- CaGa4 (C2/m), (010) surface, 6.1 Å film: r2SCAN+SOC near-Fermi-level density of states (DOS, window half-width ≈ 0.2 eV) 0.273 states/eV per atom
- CaPdO3 (No. 182), neutral Ca self-interstitial (Ca_i), 30-site supercell: mBJ net spin magnetic moment per cell 2 Bohr magnetons, max. atomic spin moment ms 0.414 Bohr magnetons
- D022 TaAl3: vdW-DF3-opt1 theoretical Eg 0.00 eV [lab value: band gap 0 eV (metallic, no gap)]
- NbW6Mo5 (Immm), neutral W vacancy (next to 6 Mo and 2 Nb), 24-atom cell: PBEsol near-Fermi-level density of states (DOS, window half-width ≈ 0.4 eV) 0.586 states/eV per atom
- Au2Sb (P63/mmc), Si substituting for Sb, 1 in 8: r²SCAN near-Fermi-level density of states (DOS, window half-width ≈ 0.4 eV) 0.362 states/eV per atom
- LaPd5Al2 (I4/mmm), neutral La vacancy, 32-atom cell, from the pure elements: r²SCAN defect formation enthalpy ΔHf 4.12 eV
- TiNbC (No. 160), neutral Ti vacancy defect (VTi) (site 1 of 2), 24-site supercell: PBEsol near-Fermi-level density of states (DOS, window half-width ≈ 0.4 eV) 0.599 states/eV per atom
- Pt2AuAg8(0 0 1) surface (No. 12), 6.1 Å thin film: HSEsol near-Fermi-level density of states (DOS, window half-width ≈ 0.2 eV) 0.242 states/eV per atom
- NbTe5 (No. 63), neutral Te antisite on the Nb site (TeNb), 36-site supercell: HSE06+D3(BJ) near-Fermi-level density of states (DOS, window half-width ≈ 0.4 eV) 0.289 states/eV per atom
- Ti3TaRu4 (P4/mmm), (110) surface, 8.7 Å film: r²SCAN surface formation energy 2.63 J m-2
- Ba8Sb4OH2 (I4/mmm), neutral Ba vacancy (next to 4 H), 30-atom cell: r²SCAN (remark: doubtful: the moment doesn't fit the electron count, so bands are partly filled on this k-mesh) net spin magnetic moment per cell 1.108 Bohr magnetons, max. atomic spin moment ms 0.174 Bohr magnetons
- TaPd6Bi (No. 123), neutral Ta vacancy defect (VTa), 32-atom supercell, elemental reference states: vdW-DF3-opt1 (remark: doubtful: it includes the strain energy of another functional's geometry) defect formation enthalpy ΔHf 1.88 eV
- Nb5W4Al (No. 123): PET-MAD-S 1.6 (machine-learned potential) enthalpy of formation -0.06 eV atom⁻¹
- Ca2MgMoO6 (No. 225): HSE06 enthalpy of formation -2.63 eV atom⁻¹
- Fe3Ga (No. 223), Mn on the Fe site (MnFe), 1 out of 24: PBEsol near-Fermi-level density of states (DOS, window half-width ≈ 0.4 eV) 0.779 states/eV per atom, spin polarization P close to the Fermi level 1.48 %, net spin magnetic moment per cell 50.84 Bohr magnetons, max. atomic spin moment ms 2.256 Bohr magnetons
- Au2InSn(1 0 0) surface (No. 59), 4.2 Å thin film: HSE06 (remark: doubtful: it includes the strain energy of another functional's geometry) surface formation energy 0.62 J m-2
- Nb5S2(1 1 0) surface (No. 139), 7.1 Å thin film: HSE06 (remark: doubtful: it includes the strain energy of another functional's geometry) surface formation energy 1.65 J m-2
- β-W(1 1 0) surface, 15.1 Å thin film: HSE03 E_vac − EF 4.71 eV [lab value: W (bcc, Im-3m): work function 5.25 eV (single crystal, (110) face, field emission retarding potential)]
- Rb3As2(1 1 0) surface (No. 15), 18.9 Å thin film: MACE-MPA-0 (machine-learned potential) surface formation energy 0.18 J m-2
- YRu2Ga2C (No. 123), neutral Y antisite on the Ru site (YRu), 24-atom supercell, elemental reference states: r²SCAN defect formation enthalpy ΔHf 2.11 eV
- InGa7As3Sb5 (No. 6), neutral Sb vacancy defect (VSb) (site 2 of 5), 32-atom supercell, elemental reference states: PET-OMat-S (machine-learned potential) defect formation enthalpy ΔHf 1.76 eV
- NiAs-type AlP (No. 194): r2SCAN-L near-Fermi-level density of states (DOS, window half-width ≈ 0.4 eV) 0.178 states/eV per atom
- CaRh2Ge2 (P4/nmm): PET-OMat-S (machine-learned potential) bulk elastic modulus 113 GPa
- Sc6As4TeS (No. 12): r²SCAN bulk elastic modulus 88 GPa